Computed values

- NH₄NiMoSe₄ [P1]: r2SCAN+rVV10 magnetic moment per atom 0.00 μB per atom
- Li2DySbS4 [P2/m]: DFT (r2SCAN) V/N 20.4 Å³/atom